Computed values

r2SCAN meta-GGA predicts that Th2OsPt3Si4 (P-4m2) has an EFG tensor eigenvalue V<sub>zz</sub> for Os of -30.9 ×10²¹ V/m² and a quadrupole asymmetry parameter for osmium of 0.00.
r2SCAN+rVV10 gives Au1 Cs1 Pu1 Se3 (No. 63) an EFG tensor eigenvalue V<sub>zz</sub> for Au of -11.6 ×10²¹ V/m² and a quadrupole asymmetry parameter for gold of 0.14.
r2SCAN meta-GGA gives Pt2 Sr2 Zn1 (No. 71) an EFG tensor eigenvalue V<sub>zz</sub> for Pt of -33.2 ×10²¹ V/m² and a quadrupole asymmetry parameter for platinum of 0.82.
r2SCAN meta-GGA predicts that double perovskite NaSm<sub>2</sub>IrO<sub>6</sub> has an EFG tensor eigenvalue V<sub>zz</sub> for Ir of 28.6 ×10²¹ V/m² and a quadrupole asymmetry parameter for iridium of 0.20.
r2SCAN meta-GGA gives Au2 Ge1 Pd8 (No. 12) an EFG tensor eigenvalue V<sub>zz</sub> for Au of -1.69 ×10²¹ V/m², a quadrupole asymmetry parameter for gold of 0.18, a magnitude of the Au quadrupole coupling constant of 22.4 MHz and a maximum gold nuclear quadrupole resonance (NQR) frequency of 11.2 MHz.
r2SCAN meta-GGA gives Ba1 Pt1 Y1 (No. 129) an EFG tensor eigenvalue V<sub>zz</sub> for Pt of 3.58 ×10²¹ V/m² and a quadrupole asymmetry parameter for platinum of 0.00.
r2SCAN meta-GGA gives Ir1 Mo2 Rh9 (No. 2) an EFG tensor eigenvalue V<sub>zz</sub> for Ir of 2.47 ×10²¹ V/m² and a quadrupole asymmetry parameter for iridium of 0.19.
r2SCAN+rVV10 predicts that Ba2 Bi2 Pt1 (No. 12) has an EFG tensor eigenvalue V<sub>zz</sub> for Pt of 8.37 ×10²¹ V/m² and a quadrupole asymmetry parameter for platinum of 0.70.
r2SCAN meta-GGA gives B2 Os1 Yb1 (No. 62) an EFG tensor eigenvalue V<sub>zz</sub> for Os of 20.9 ×10²¹ V/m², a quadrupole asymmetry parameter for osmium of 0.59, a magnitude of the Os quadrupole coupling constant of 434 MHz, a maximum osmium nuclear quadrupole resonance (NQR) frequency of 229 MHz and an EFG tensor eigenvalue V<sub>zz</sub> for B of -0.43 ×10²¹ V/m².
r2SCAN meta-GGA gives Ag1 Pt4 Zn8 (No. 25) an EFG tensor eigenvalue V<sub>zz</sub> for Ag of -1.73 ×10²¹ V/m² and a quadrupole asymmetry parameter for silver of 0.52.
r2SCAN meta-GGA gives YMgSi (P-62m) an EFG tensor eigenvalue V<sub>zz</sub> for Y of 3.13 ×10²¹ V/m², a quadrupole asymmetry parameter for yttrium of 0.30, an EFG tensor eigenvalue V<sub>zz</sub> for Mg of 0.56 ×10²¹ V/m², a quadrupole asymmetry parameter for magnesium of 0.76, a magnitude of the Mg quadrupole coupling constant of 2.67 MHz and a maximum magnesium nuclear quadrupole resonance (NQR) frequency of 0.736 MHz.
r2SCAN meta-GGA gives B1 La2 Pt6 Sn1 (No. 166) an EFG tensor eigenvalue V<sub>zz</sub> for Pt of -14.0 ×10²¹ V/m² and a quadrupole asymmetry parameter for platinum of 0.96.
r2SCAN meta-GGA predicts that Sc2HfIr3 (P4/mmm) has an EFG tensor eigenvalue V<sub>zz</sub> for Hf of -3.00 ×10²¹ V/m².
r2SCAN meta-GGA gives Au1 Pd2 Ti1 (No. 59) an EFG tensor eigenvalue V<sub>zz</sub> for Au of 19.6 ×10²¹ V/m², a quadrupole asymmetry parameter for gold of 0.47, a magnitude of the Au quadrupole coupling constant of 259 MHz and a maximum gold nuclear quadrupole resonance (NQR) frequency of 134 MHz.
r2SCAN meta-GGA gives Ge1 Pt1 Sm1 (No. 62) an EFG tensor eigenvalue V<sub>zz</sub> for Pt of 15.2 ×10²¹ V/m² and a quadrupole asymmetry parameter for platinum of 0.38.
r2SCAN meta-GGA predicts that Ir1 La4 Si1 (No. 11) has an EFG tensor eigenvalue V<sub>zz</sub> for Ir of -23.8 ×10²¹ V/m², a quadrupole asymmetry parameter for iridium of 0.91, a magnitude of the Ir quadrupole coupling constant of 470 MHz and a maximum iridium nuclear quadrupole resonance (NQR) frequency of 266 MHz.